Computed values

GaAl2 (Immm)
functional: PBE
volume: 17.2 Å³ per atom

Hf2Ti3N5 (#139), O at the N position (O_{N}) (next to 6 Ti), 10% O substitution
functional: PBEsol
density of states within about 0.4 eV of the Fermi level: 0.384 states/eV per atom

rutile TiO2 (P42/mnm), neutral Ti vacancy, 24-atom cell
functional: r2SCAN+rVV10
net spin moment of the cell: 4 μB
largest spin moment on one atom: 0.921 μB

Ge4Si (#74), neutral Si vacancy (V_{Si}), 30-atom simulation cell
functional: PBEsol
mean outward shift of the defect site's first shell of neighbours: -0.305 Å
largest shift of a host atom: 0.411 Å

H2ZnO2 (P-3m1), sheet, 4 layers
functional: r2SCAN+D3(BJ)
ionization potential: 3.95 eV

Mg3PAs (#6), Al at the Mg position (Al_{Mg}) (site 2 of 3), on 1 of 18 sublattice sites
functional: PBEsol
lattice constant a: 4.202 Å
lattice constant b: 4.337 Å
lattice constant c: 6.182 Å
mean distance from the doped site to its 4 nearest neighbours: 2.493 Å
change in volume per atom: -0.893 %

PtAuSn2(11-20) (#164), 6.4-Å-thick slab
functional: PBE
density of states within about 0.2 eV of the Fermi level: 0.589 states/eV per atom

TiCoSi (#62)
functional: PBEsol
volume: 12.6 Å³ per atom

AlIn (P4/mmm)
functional: PBEsol
remark: doubtful: the cell and its end members may not have kept one structure
energy of mixing from In and Al in the I4/mmm structure: 168.0 meV/atom

Sn3Si (#115)
functional: PBE
elastic Debye temperature: 238.8 K

RhNiAl2(110) (#123), 10.4-Å-thick slab
functional: optB88-vdW
work function: 4.70 eV

NbWSe4 (#187), neutral Nb vacancy (V_{Nb}), 24-atom simulation cell
functional: r2SCAN+D3(BJ)
mean outward shift of the defect site's first shell of neighbours: 0.029 Å
largest shift of a host atom: 0.082 Å

Na2CuAgCo4O8 (#2)
functional: PBE
remark: doubtful: it includes the strain energy of another functional's geometry
energy of mixing from NaAgCo2O4 and NaCuCo2O4 in the C2/m structure: 8.386 meV/atom

WZrS2Te2 (#187)
functional: rVV10
lattice constant a: 3.597 Å
lattice constant c: 13.13 Å

InAl2P2As (#156), Se at the P position (Se_{P}) (next to 3 Al and 1 In), 25% Se substitution
functional: PBEsol
calculated widest gap near the Fermi level: 0.599 eV
calculated gap between filled and empty levels: 0.000 eV

FeB-type HfSi (Pnma), (100) surface, 10.2 Å film
functional: LDA
remark: doubtful: it includes the strain energy of another functional's geometry
surface energy: 2.85 J/m²

Li2CrO3(010) (#9), 4.2-Å-thick slab
functional: LDA
remark: doubtful: it includes the strain energy of another functional's geometry
surface energy: 1.55 J/m²

Zr3WRu2Si3(010) (#38), 17.7-Å-thick slab
functional: PBEsol
work function: 4.02 eV

hexagonal CdTe(11-20), 11.5-Å-thick slab
functional: optB88-vdW
electron affinity: 4.11 eV
measured: CdTe (F-43m): electron affinity 4.28 eV (p-type)

PbSn3O4 (#99), atomically thin sheet, 3 monolayers
functional: HSE06@PBE
calculated band gap: 1.09 eV

MgZnO2 (#123), Li at the Zn position (Li_{Zn}), -1.5% (001) epitaxial strain, dopant fraction 1/8
functional: revPBE
substitution energy: -0.04 eV

B4N3P (#166), atomically thin sheet, 2 monolayers
functional: PET-MAD-S 1.6+D3(BJ) (machine-learned potential)
cleavage energy: 0.35 J/m²

InAlAsSb(11-20) (#160), 5.8-Å-thick slab
functional: LDA
remark: doubtful: the cell's symmetry or starting geometry may have kept it from a lower structure
work function: 4.43 eV

WMo3Se6Te2 (#156), neutral Te vacancy (V_{Te}) (site 2 of 2), relative to the pure elements, supercell of 36 atoms
functional: MACE-MPA-0+D3(BJ) (machine-learned potential)
defect formation energy: 1.97 eV

GeBi2Sb2Te7 (P3m1), Cl substituting for Te (site 2 of 7), 1 in 21
functional: rev-vdW-DF2
lattice constant a: 4.362 Å
lattice constant c: 23.54 Å
mean distance from the doped site to its 3 nearest neighbours: 2.994 Å
change in volume per atom: 0.023 %

diamond-cubic Ge (Fd-3m), neutral Ge interstitial, 32-atom cell
functional: PBEsol
remark: doubtful
net spin moment of the cell: 0.415 μB
largest spin moment on one atom: 0.090 μB

Al2O3 (R3m)
functional: PBEsol
static permittivity: 12.6
measured: Al2O3 (phase not stated): static permittivity 9 (at 0.1 GHz)

Na3WMo2O6 (C2/m), (100) surface, 15.2 Å film
functional: PBE
mean distance to the nearest neighbour: 2.112 Å
distance between the film's outermost nuclei: 13.97 Å
shortest distance between two atoms: 1.778 Å

Na2LiF3(10-10) (#164), 8.2-Å-thick slab
functional: HSE06@PBE
electron affinity: 1.41 eV

PdPtSi2(100) (#31), 3.6-Å-thick slab
functional: MACE-MPA-0 (machine-learned potential)
surface energy: 1.11 J/m²

Bi3SbS6, atomically thin sheet
functional: PBEsol
remark: doubtful
electron affinity: 5.35 eV

Cd3Mg2ZnS4Se2 (P3m1)
functional: LDA
hole mass (harmonic mean over directions): 0.343 m_e
energy of mixing from Cd3Zn3S4Se2 and Cd3Mg3S4Se2 in the P3m1 structure: -0.146 meV/atom